compound  space group  system  theory  magnetic moment [μB per atom]  measured
Ba2TaRuO6  P4/mmm  -  PBEsol  0.10  -
FeSbO4 (ferric antimonate)  F222, orthorhombic  +2.4% biaxial strain in the (100) plane  HSE06  0.00  -
Ag2Co2MnMg  P21/m, monoclinic  -  PBEsol  0.82  -
VWS2Se2  P-6m2  at 2 GPa  PBE+D3(BJ)  0.14  -
Fe3SO6  R3, rhombohedral  -  HSE06  0.40  -
SnNiMn5Ge  Amm2, orthorhombic  -1.5% uniaxial strain along [001]  PBEsol  1.10  -
GaNiTlF6  P-31c, trigonal  -  r2SCAN  0.00  -
L12 Fe3Pt  Pm-3m  +2.4% biaxial strain in the (001) plane  PBE  2.10  unstrained Fe3Pt (Cu3Au (L1_2) type, ordered, Pm-3m): saturation moment per atom = 2.2 μB (extrapolated to 0 K, magnetization)